Simulation summary

* Y1 Zr2 (No. 63): r2SCAN volume per atom 26 Å³ per atom
* Si4 Y2 Zr3 (No. 14): r2SCAN ε$_{2}$^inter(0.5 eV) 63, ε$_{2}$^inter(0.75 eV) 39, ε$_{2}$^inter(1 eV) 23, ε$_{2}$^inter(1.25 eV) 15, ε$_{2}$^inter(1.5 eV) 16, ε$_{2}$^inter(2 eV) 16
* Ba1 Ir1 Y3 (No. 11): r2SCAN enthalpy of formation -0.4 eV/atom
* Ca1 Cu1 Sr1 (No. 63): r2SCAN absolute value of eQV_zz/h at the calcium nucleus 1.58 MHz, Ca NQR frequency ν$_{NQR}$ (highest line) 0.313 MHz, electric field gradient V$_{zz}$ at Cu 3.02 ×10²¹ V/m², electric field gradient asymmetry η at the copper nucleus 0.99, absolute value of eQV_zz/h at the copper nucleus 16.1 MHz, Cu NQR frequency ν$_{NQR}$ (highest line) 9.25 MHz
* Ir3 Pd1 Sb4 Sr2 (No. 115): r2SCAN enthalpy of formation -0.7 eV/atom
* C$_{10}$H$_{14}$Cl$_{3}$NO$_{5}$ (No. 4): r²SCAN+rVV10 enthalpy of formation -0.4 eV/atom
* YTi2Zn9 (R-3m): r2SCAN Y 4d orbital occupancy per atom 2.9, Y 4d-band center vs. E$_{F}$ (occupied states) -2.36 eV, Ti 3d orbital occupancy per atom 3.1, Ti 3d-band center vs. E$_{F}$ (occupied states) -1.25 eV, Zn 3d orbital occupancy per atom 10, Zn 3d-band center vs. E$_{F}$ (occupied states) -7.66 eV
* Ru1 Ta14 W1 (No. 65): r2SCAN R at λ = 450 nm 51 %, R at λ = 550 nm 51 %, R at λ = 633 nm 55 %, R at λ = 650 nm 56 %
* Ag2 Ge1 Te3 (No. 44): r²SCAN+rVV10 solar absorptivity of the opaque material 68 %, luminous transmittance of a 10 nm thick film 55 %, hyperbolic spectral bandwidth Δ(ħω) 0.00 eV, average imaginary part of the interband relative permittivity (800–2500 nm) 8.0
* C$_{4}$H$_{12}$Cu$_{3}$N$_{20}$ (No. 2): r²SCAN+rVV10 average Bader volume of Cu 9.8 Å³, average Bader volume of C 8.0 Å³, average Bader volume of N 13.0 Å³, average Bader volume of H 5.7 Å³
* Ga1 Pd9 Sb2 (No. 123): r2SCAN CIE L* 84, CIE a* -1, b* 0.00, C* value in CIELAB color space 1
* high-pressure spodumene (LiAlSi$_{2}$O$_{6}$): r²SCAN + SOC valence-band spin splitting 0.00 meV, VB spin-splitting coefficient α 0.00 eV Å, spin splitting Δ$_{CB}$ 0.00 meV, conduction-band spin-splitting constant α 0.00 eV Å
* C2 Ga1 Hf4 Sn1 (No. 187): r2SCAN ⟨q$_{Bader}$⟩(Hf) 1.66 e, ⟨q$_{Bader}$⟩(Ga) -1.11 e, ⟨q$_{Bader}$⟩(Sn) -0.98 e, ⟨q$_{Bader}$⟩(C) -2.27 e
* C1 Hf1 O1 Zr1 (No. 160): r2SCAN ε$_{2}$^inter(3 eV) 4.9, ε$_{2}$^inter(5 eV) 5.1
* B2 Ca2 Rh5 Sb1 (No. 127): r2SCAN Ca 3d partial density of states at the Fermi level per eV per Ca atom 0.11, Rh 4d partial density of states at the Fermi level per eV per Rh atom 0.61, B 2p partial density of states at the Fermi level per eV per B atom 0.20, Sb 5s partial density of states at the Fermi level per eV per Sb atom 0.13, Sb 5p partial density of states at the Fermi level per eV per Sb atom 0.32
* Ca1 N1 Nb1 O2 (No. 26): r2SCAN electron effective mass m* 1.60 m0